Simulation summary

1. Li₄Sr₃SnGeN₆ (space group Cm): HSE06 calculated band gap 3.07 eV
2. Ag₂B₂SSe₃ (space group C2): PBEsol orientationally averaged electronic relative permittivity ε_r,∞ 9.250, long-wavelength refractive index n_∞ averaged over polarisation directions 3.041
3. Ga₃Al₂P₃Sb₂ (space group Imm2), -3% biaxial strain in (001), no Poisson relaxation: PET-OMat-S (machine-learned potential) frequency of the lowest Γ-point optical mode (negative values denote imaginary frequencies) 40.75 cm⁻¹
4. LaCuGa2Al4 (space group P4/mmm), on the lattice of LaAuGa2Al4: r²SCAN nearest-neighbor distance averaged over all atoms 2.643 Å, mean bond length between the Cu site and its 8 nearest neighbours 2.567 Å
5. MgRh₂In (space group Fm3̄m): r2SCAN+SOC volume per atom 15.6 Å³/atom
6. FePtNi₁₀ (space group C2/m): r2SCAN+rVV10 volume per atom 11.0 Å³/atom
7. stannite Ag₂CoSnS₄: HSE06 (remark: not the ground state) magnetic moment per atom 0.38 μB per atom
8. Cu₃Ni₃Sn₂ (space group Fmmm), under biaxial strain of +3% in the (100) plane: r²SCAN frequency of the lowest Γ-point optical mode (negative values denote imaginary frequencies) 21.75 cm⁻¹
9. LaN (space group Fddd), at the lattice parameters of LaO: LDA DOS within ~0.4 eV of E_F 0.369 states/eV per atom
10. PbSn₅Te₆ (space group C2/m): PBEsol ΔH_f -0.30 eV per atom
11. MgFeF₆ (space group R3̄), under biaxial strain of +2.4% in the (0001) plane: PBEsol+SOC magnetic moment per atom 0.50 μB per atom
12. LaPt₄Ag (space group P6̄m2): PBEsol volume per atom 18.6 Å³/atom
13. KRhS₂ (space group P3̄m1): PET-OMAD-S (machine-learned potential) volume per atom 19.7 Å³/atom
14. NaLiSrBr₄ (space group Cm): PET-OMAD-S (machine-learned potential) volume per atom 30.6 Å³/atom
15. Pb7C3 (space group Imm2): HSE06 DOS within ~0.2 eV of E_F 0.299 states/eV per atom
16. Zn₂CdHgS₃Se (space group Amm2): MACE-MPA-0 (machine-learned potential) ΔH_f -0.57 eV per atom
17. KAgSe (space group P4/nmm), sheared by +5.4% between the [001] and [110] axes: r²SCAN (remark: without LO-TO splitting) highest phonon wavenumber at q = 0 (without LO–TO splitting) 149 cm⁻¹
18. Ag₂BiGaS₄ (space group I4̄), at the lattice parameters of Ag₂BiGaSe₄: r²SCAN frequency of the lowest Γ-point optical mode (negative values denote imaginary frequencies) 29.94 cm⁻¹, orientationally averaged electronic relative permittivity ε_r,∞ 6.731, long-wavelength refractive index n_∞ averaged over polarisation directions 2.595, double refraction (n_e − n_o) 0.085
19. Sr6SeTe5 (space group C2/m): PBEsol v_t (polycrystal) 2.154 km/s, Debye temperature from elastic wave velocities 217.5 K
20. Cu2CrS4 (space group P-42m), -2% biaxial strain in the (001) plane: HSE06 calculated min. direct gap 1.173 eV
21. BaB₂PbO₆ (space group R3̄), under biaxial strain of +1% in the (101̄0) plane: DD-r2SCANH calculated band gap 4.78 eV
22. Hf2BC (space group Amm2): r²SCAN frequency of the lowest Γ-point optical mode (negative values denote imaginary frequencies) 154.2 cm⁻¹
23. PdCuBiO (space group P4/nmm): MACE-MPA-0 (machine-learned potential) elastic stiffness constant C44 8.43 GPa, VRH Poisson's ratio 0.359, longitudinal acoustic velocity (polycrystalline average) 3.157 km/s, v_t (polycrystal) 1.481 km/s, Debye temperature from elastic wave velocities 183.9 K
24. Ca₂ScNbO₆ (space group R3̄): SevenNet-l3i5 (machine-learned potential) ΔH_f -3.07 eV per atom